Calculated properties

Calculations on a Na3LiWO5(001) slab in P-1, triclinic (14.1 Å thick layer) with PBEsol yield an ionization energy of 4.79 eV. Calculations on tantalum carbosulfide in C2/m, monoclinic with r2SCAN+D3(BJ) yield a volume per atom of 15.9 A^3/atom. With r2SCAN, we obtain for PdAu in C2/m, monoclinic a unit-cell edge length a of 9.406 angstrom, a b-axis length of 2.866 angstrom and a c-axis length of 4.883 angstrom. Calculations on a neutral Sb vacancy defect (next to 5 Ga and 2 Sb) in ordered In0.25Ga0.75As0.25Sb0.75 in Cm, monoclinic (32-atom supercell, elemental reference states) with r2SCAN+SOC (remark: doubtful: it includes the strain energy of another functional's geometry) yield a formation energy of 0.33 eV.